DFT results

We ran r2SCAN+rVV10 on the reaction Si-N + H2 → Si-H + H-N of one molecule with one Si-N bond in hydrogenated amorphous silicon carbonitride (a-SiCN:H, 39 at.% H, Si₃₆N₂₂C₂₈H₅₄ cell) (at one 1.75 Å bond picked for a low transition state, with the attacked Si bonded to 2 N and 2 C, and the leaving N to 1 H and 2 Si at angles of 108° and 115° to the bond, with the molecule beside it, before it reacts) (remark: the glass is a bond-switching model) and found that its QTAIM charge of the attacked Si center is 2.88 e, its Bader effective charge of the departing N atom is -1.98 e, its net Bader charge on the reacting molecule's attacking H is -0.02 e and its QTAIM charge of the transferred H atom is 0.02 e.